Simulation summary

Ga vacancy with added 2 H near the interface of pseudomorphic Al0.25Ga0.75N on GaN(0001), 4.2 Å into the Al0.25Ga0.75N from interface 1, the Ga face, (0001), of GaN against Al0.25Ga0.75N; DFT-r2SCAN (remark: one site in one model; the defect moves or rebonds away from this site; a broken-symmetry spin state; not checked against measurements); binding energy (positive if bound) relative to 2 separate atoms of interstitial H 5.0 Å into the Al0.25Ga0.75N (Fermi level at the VBM of GaN) 4.41 eV